DFT results

* the reaction HCOO* → CO2* + H* on Rh(211): rev-vdW-DF2 (remark: not checked against measurements) ΔE<sub>rxn</sub> (species adsorbed separately) 0.03 eV
* Si-H-terminated α-cristobalite SiO<sub>2</sub>(101) (4.9 groups/nm²), reaction Si-H* + MoCl5 → Si-Cl* + MoHCl4, 1.63 nm² cell: HSE06-D3(BJ)//r2SCAN+rVV10 (remark: not checked against measurements) ΔE<sub>rxn</sub> (separated reactants → adsorbed products) -0.99 eV, reaction energy including product desorption, relative to the separated reactants -0.46 eV, desorption energy of the gaseous by-product 0.53 eV
* *O<sub>3</sub> → *O<sub>2</sub> + *O on Ir(111) predosed with oxygen to 9.7 atoms nm⁻², 1.03 nm² cell: r2SCAN+rVV10//rev-vdW-DF2 (remark: not checked against measurements; the layer rearranges into a higher form than its reference, and a lower one may exist; it may split as it lands; the search may have missed a lower arrangement of the layer) ΔE<sub>rxn</sub> (species adsorbed separately) -1.26 eV
* loss of one H atom from adsorbed RuHF4 to the Ru(0001) surface, leaving RuF4* and H*: RPBE//rev-vdW-DF2 (remark: this method puts whole depositions too far uphill) ΔE<sub>rxn</sub> (species adsorbed separately) -0.23 eV
* bare W(110), reaction [C4H4S]* + Mo(CO)6 → [C4H4S]Mo(CO)5* + CO at a full inhibitor layer of thiophene (bound by thiophene → C4H4S*; 2.7 per nm²), 1.48 nm² cell: rev-vdW-DF2//r2SCAN+rVV10 (remark: not checked against measurements; other bonds change too) ΔE<sub>rxn</sub> (separated reactants → adsorbed products) -2.01 eV, reaction energy including product desorption, relative to the separated reactants 0.55 eV
* the reaction cyclo[C(CHCH3)CHCHCHCHCH]* → cyclo[C(CHCH2)CHCHCHCHCH]* + H* on Mo(110): optB88-vdW//rev-vdW-DF2 (remark: not checked against measurements) ΔE<sub>rxn</sub> (species adsorbed separately) -0.66 eV
* a-HfO<sub>2</sub> (6.7 OH/nm²), reaction Hf(NMe2)4 → HfC8H24N4(H)* (in which the surface's O-H bond parts, with what it took from the surface in brackets; Hf(NMe2)4 = tetrakis(dimethylamido)hafnium) at a full inhibitor layer of methanethiol (bound by MeSH + OH* → CH3S* + H2O; 3.3 per nm²), less one molecule per cell,, 1.19 nm² cell: optB88-vdW//r2SCAN+rVV10 (remark: not checked against measurements; one patch of a glass that a learned potential made) ΔE<sub>rxn</sub> (separated reactants → adsorbed products) -2.05 eV
* hydrogen-terminated 4H-SiC (000-1) with bilayer-height steps, reaction H* + H* → H2(g) (recombinative desorption) at an atom of a step's edge and a top atom bonded to it (Si-H and C-H), 2.62 nm² cell: r2SCAN+rVV10 (remark: not checked against measurements) ΔE<sub>rxn</sub> (separated products) 2.94 eV, ΔE<sub>r</sub> to the adsorbed product state, prior to desorption 2.86 eV, desorption energy of the gaseous product 0.08 eV
* amorphous Al2O3 with 7.2 OH per nm², reaction C4H7O2* + H* → C3H8 + CO2* at a full inhibitor layer of butanoic acid (bound by nPrCOOH + OH* → C4H7O2* + H2O; 4.5 per nm²), 1.11 nm² cell: r2SCAN+rVV10 (remark: this method missed its lab check on layers' densities and losses; a product that is written as adsorbed lies loose; one patch of a glass that a learned potential made; other bonds change too; the slab has a lower form) reaction energy to the adsorbed products 0.59 eV, ΔE<sub>rxn</sub> to the separated products 0.84 eV, desorption energy of the gaseous by-product 0.25 eV
* the reaction CH2CCH* → CHCCH* + H* on Cu(111): r2SCAN+rVV10//rev-vdW-DF2 (remark: not checked against measurements) ΔE<sub>rxn</sub> (species adsorbed separately) 0.45 eV
* hydrogenated amorphous silicon, with 10% H (modelled as H12Si108), reaction Si-Si + H2O → Si-OH + H-Si of one molecule with one Si-Si bond, mean over 3 typical bonds: r2SCAN+rVV10 (remark: this method missed its lab check on reaction energies; a learned potential made the glass; some cells of the glass have a lower form; many such bonds gave no path) Δ<sub>r</sub>E relative to the infinitely separated molecule and glass, negative if exoergic 0.72 eV
* formation of 2 CCC* from open-chain C6* on NbSi<sub>2</sub>(10-12) with Si termination, chain-C6: a chain of bare carbon atoms: rev-vdW-DF2 (remark: not checked against measurements; the surface itself rearranges) ΔE<sub>rxn</sub> (species adsorbed separately) -0.38 eV
* SiBrI<sub>3</sub>(a) → SiI<sub>3</sub>(a) + Br(a) on the Si-terminated (112) face of the tetragonal polymorph of MoSi<sub>2</sub>: RPBE//rev-vdW-DF2 (remark: not checked against measurements) ΔE<sub>rxn</sub> (species adsorbed separately) -1.60 eV
* surface dissociation step CH<sub>3</sub>C* + * → CH<sub>2</sub>C* + H* on Al/Co-terminated CoAl(110): rev-vdW-DF2 (remark: not checked against measurements) ΔE<sub>rxn</sub> (species adsorbed separately) -0.20 eV
* hydroxylated bixbyite In2O3(111), with 3.4 bridging OH per nm², reaction OH* + MeSO3H → O3SMe* + H2O (surface group's replacement), 1.78 nm² cell: HSE06-D3(BJ)//r2SCAN+rVV10 (remark: not checked against measurements) best-site reaction energy including product desorption, from separated reactants to separated products (best of the sites found) -1.93 eV
* hydroxylated monoclinic ZrO2(-111), with 4.5 bridging OH per nm², reaction [C4H11O3P]* + Ru(tmm)(CO)3 → [C4H11O3P]Ru(tmm)(CO)2* + CO (Ru(tmm)(CO)3 = tricarbonyl(trimethylenemethane)ruthenium) at a full inhibitor layer of butylphosphonic acid (bound by BuPO3H2 + OH* → PC4H10O3* + H2O; 4.5 per nm²), less one molecule per cell,, 1.33 nm² cell: ωB97M-V//r2SCAN+rVV10 (remark: not checked against measurements; the reference layer relaxed to a lower form) ΔE<sub>rxn</sub> (separated reactants → adsorbed products) 1.06 eV, reaction energy including product desorption, relative to the separated reactants 1.26 eV
* CHCHCHCHCCH(ads) → CHCHCH(ads) + CHCCH(ads) on PtSi(011) with Si termination, axes b < a < c: rev-vdW-DF2 (remark: not checked against measurements) ΔE<sub>rxn</sub> (species adsorbed separately) 0.09 eV
* the reaction HCN* → CH* + N* on N/Ti-terminated TiN(100): r2SCAN+rVV10//rev-vdW-DF2 (remark: not checked against measurements) ΔE<sub>rxn</sub> (species adsorbed separately) 1.76 eV
* the reaction Al(dmap)(CH3)* → Al(dmap)* + CH3* on Al/Ni-terminated NiAl(110), dmap: 1-dimethylamino-2-propoxide: RPBE//rev-vdW-DF2 (remark: this method puts whole depositions too far uphill) ΔE<sub>rxn</sub> (species adsorbed separately) 0.63 eV
* surface dissociation step CH<sub>2</sub>N* + * → CH<sub>2</sub>* + N* on Al/Ir-terminated IrAl(110): r2SCAN+rVV10//rev-vdW-DF2 (remark: not checked against measurements) ΔE<sub>rxn</sub> (species adsorbed separately) 0.80 eV
* formation of SiCl<sub>3</sub>* and Me-amd* from SiCl<sub>3</sub>N(C(CH<sub>3</sub>)(NCH<sub>3</sub>))(CH<sub>3</sub>)* on the Ni-terminated (100) facet of δ-Ni<sub>2</sub>Si (indexed with b < a < c), Me-amd: N,N'-dimethylacetamidinate: RPBE//rev-vdW-DF2 (remark: not checked against measurements; a lower, chelated state may have been missed) ΔE<sub>rxn</sub> (species adsorbed separately) -1.05 eV
* Me-amd* + SiH<sub>3</sub>* formation from SiH<sub>3</sub>N(C(CH<sub>3</sub>)(NCH<sub>3</sub>))(CH<sub>3</sub>)* on (111)-oriented, Si-terminated NiSi<sub>2</sub>, Me-amd: N,N'-dimethylacetamidinate: RPBE//rev-vdW-DF2 (remark: not checked against measurements) ΔE<sub>rxn</sub> (species adsorbed separately) -0.99 eV
* bond scission in adsorbed TiI3 yielding TiI2* + I* on the Si/Ti-terminated (131) plane of the C54 polymorph of TiSi2 (Miller indices for a < b < c): r2SCAN+rVV10//rev-vdW-DF2 (remark: this method puts whole depositions too far uphill) ΔE<sub>rxn</sub> (species adsorbed separately) -0.24 eV
* reaction Rh(CH3CH(CH2)CH3)(PF3)2* → Rh(CH3C(CH2)CH3)(PF3)2* + H* on Al/Rh-terminated RhAl(110): rev-vdW-DF2 (remark: this method puts whole depositions too far uphill; a bond is so stretched that an adsorbate may be little more than its pieces) ΔE<sub>rxn</sub> (species adsorbed separately) -0.32 eV